Calculated properties

## tetragonal Br2 Cl2 K2 Zn1 (I4/mmm, tetragonal), at the lattice parameters of K2CdCl2Br2
r²SCAN results
CBM effective mass: 0.50 m₀

## rhombohedral Pb4 S5 Sn1 (R-3m, rhombohedral)
r²SCAN results
volume per atom: 26.2 Å³ per atom

## monoclinic Li2 P1 S2 Sb1 Se2 (Pm, monoclinic)
PET-MAD-S 1.6 (machine-learned potential) results
G_Hill: 17.55 GPa
aggregate Young's modulus Y (VRH): 43.73 GPa
polycrystalline Poisson's ratio ν (Hill average): 0.246
longitudinal acoustic velocity (polycrystalline average): 3.746 km/s
isotropic aggregate VS: 2.175 km/s
Debye temperature derived from elastic moduli: 257.4 K

## orthorhombic Ga4 Mg1 O8 Zn1 (Amm2, orthorhombic)
r²SCAN results
computed smallest valence-to-conduction band gap at the same k-point: 3.136 eV
observed: Zn0.5Mg0.5Ga2O4 (alloy, spinel, Fd-3m): optical gap 4.75 eV (single crystal, pseudo-direct, optical absorption)